Calculated properties

r²SCAN, for the best-conducting or the mean polarisation run on Li2Ni12Si7 [P-6, #174] (remark: above a zero of ε1 at 3.78 eV that is too damped to count) finished: lowest plasmon energy for the electric field along the most conductive direction or averaged over directions = 18.60 eV
r²SCAN, for the best-conducting or the mean polarisation run on Ti6Ni7 [R-3m, #166] finished: lowest plasmon energy for the electric field along the most conductive direction or averaged over directions = 10.47 eV
r²SCAN, for the best-conducting or the mean polarisation run on Sc6Co2In [Immm] (remark: above a zero of ε1 at 0.49 eV that is too damped to count) finished: lowest plasmon energy for the electric field along the most conductive direction or averaged over directions = 13.22 eV
r²SCAN, for the best-conducting or the mean polarisation run on LaGa2 [P6/mmm, #191] (remark: above a zero of ε1 at 0.72 eV that is too damped to count) finished: lowest plasmon energy for the electric field along the most conductive direction or averaged over directions = 12.99 eV
r²SCAN, for the best-conducting or the mean polarisation run on Ta3B2 [P4/mbm] (remark: above a zero of ε1 at 1.50 eV that is too damped to count) finished: lowest plasmon energy for the electric field along the most conductive direction or averaged over directions = 23.21 eV
r²SCAN, for the best-conducting or the mean polarisation run on Mg2ZrSn [P4/mmm, #123] (remark: above a zero of ε1 at 1.19 eV that is too damped to count) finished: lowest plasmon energy for the electric field along the most conductive direction or averaged over directions = 14.00 eV
r²SCAN, for the best-conducting or the mean polarisation run on FeCo5Ga4 [R-3m, #166], wavelength: 633, thickness: 10 (remark: above a zero of ε1 at 1.41 eV that is too damped to count) finished: lowest plasmon energy for the electric field along the most conductive direction or averaged over directions = 18.20 eV
r²SCAN, for the best-conducting or the mean polarisation run on Hg8In [I4/mmm, #139] (remark: above a zero of ε1 at 1.32 eV that is too damped to count) finished: lowest plasmon energy for the electric field along the most conductive direction or averaged over directions = 8.67 eV
r²SCAN, for the best-conducting or the mean polarisation run on ZrTiCo [Pnma, #62] (remark: above a zero of ε1 at 0.59 eV that is too damped to count) finished: lowest plasmon energy for the electric field along the most conductive direction or averaged over directions = 15.39 eV
r²SCAN, for the best-conducting or the mean polarisation run on Tb2Mg [I4/mmm, #139] (remark: above a zero of ε1 at 1.56 eV that is too damped to count) finished: lowest plasmon energy for the electric field along the most conductive direction or averaged over directions = 12.01 eV
r²SCAN, for the best-conducting or the mean polarisation run on Ti5Al3N [P63/mcm, #193] (remark: above a zero of ε1 at 0.74 eV that is too damped to count) finished: lowest plasmon energy for the electric field along the most conductive direction or averaged over directions = 16.08 eV
r²SCAN, for the best-conducting or the mean polarisation run on Li2AuIn [F-43m, #216] finished: lowest plasmon energy for the electric field along the most conductive direction or averaged over directions = 3.08 eV
r²SCAN, for the best-conducting or the mean polarisation run on TaFeGe [Pnma, #62] (remark: above a zero of ε1 at 0.45 eV that is too damped to count) finished: lowest plasmon energy for the electric field along the most conductive direction or averaged over directions = 20.66 eV
r²SCAN, for the best-conducting or the mean polarisation run on Y2Co2Zn [Immm, #71] finished: lowest plasmon energy for the electric field along the most conductive direction or averaged over directions = 13.09 eV
r²SCAN, for the best-conducting or the mean polarisation run on La3B2N4 [Immm, #71] (remark: above a zero of ε1 at 0.81 eV that is too damped to count) finished: lowest plasmon energy for the electric field along the most conductive direction or averaged over directions = 13.05 eV
r²SCAN, for the best-conducting or the mean polarisation run on NbCoB2 [Pnma] (remark: above a zero of ε1 at 0.54 eV that is too damped to count) finished: lowest plasmon energy for the electric field along the most conductive direction or averaged over directions = 23.08 eV
r²SCAN, for the best-conducting or the mean polarisation run on Pd3Te8 [R-3, #148] finished: lowest plasmon energy for the electric field along the most conductive direction or averaged over directions = 17.15 eV
r²SCAN+rVV10, for the best-conducting or the mean polarisation run on Ti2VMo2 [I4/mmm, #139] (remark: above a zero of ε1 at 2.95 eV that is too damped to count) finished: lowest plasmon energy for the electric field along the most conductive direction or averaged over directions = 10.97 eV
r²SCAN, for the best-conducting or the mean polarisation run on Ca7Tl2AlO2 [Amm2, #38] (remark: above a zero of ε1 at 0.68 eV that is too damped to count) finished: lowest plasmon energy for the electric field along the most conductive direction or averaged over directions = 8.48 eV
r²SCAN, for the best-conducting or the mean polarisation run on Y3Au7Si4 [Immm] (remark: above a zero of ε1 at 1.04 eV that is too damped to count) finished: lowest plasmon energy for the electric field along the most conductive direction or averaged over directions = 13.18 eV
r²SCAN+rVV10, for the best-conducting or the mean polarisation run on Pr3SbTe2 [Immm, #71] finished: lowest plasmon energy for the electric field along the most conductive direction or averaged over directions = 1.56 eV
r²SCAN, for the best-conducting or the mean polarisation run on Sc4Bi3Se [Cmmm, #65] (remark: above a zero of ε1 at 0.69 eV that is too damped to count) finished: lowest plasmon energy for the electric field along the most conductive direction or averaged over directions = 15.72 eV
r²SCAN+rVV10, for the best-conducting or the mean polarisation run on InTe5 [Cm] (remark: above a zero of ε1 at 0.78 eV that is too damped to count) finished: lowest plasmon energy for the electric field along the most conductive direction or averaged over directions = 16.67 eV
r²SCAN, for the best-conducting or the mean polarisation run on Fe4CoAl [P4/mmm] (remark: above a zero of ε1 at 6.15 eV that is too damped to count) finished: lowest plasmon energy for the electric field along the most conductive direction or averaged over directions = 16.89 eV